First-principles data

[DFT-r2SCAN] Sc₂Ag₂Al (Cmmm), (110) face, t_film = 8.4 Å: γ_surf = 1.54 J/m²
[MS1] MgZr2Sn (I4/mmm), (100) surface, 6.5 Å film (remark: doubtful: it includes the strain energy of another functional's geometry): γ_surf = 1.40 J/m²
[vdW-DF3-opt2] ZrW₄Mo₅ (P4/mmm), (110) face, t_film = 6.7 Å (remark: doubtful: it includes the strain energy of another functional's geometry): γ_surf = 3.18 J/m²
[DFT-HSE06] V₂Mo₅ (C2/m), (001) face, t_film = 13.6 Å (remark: doubtful: it includes the strain energy of another functional's geometry): γ_surf = 3.57 J/m²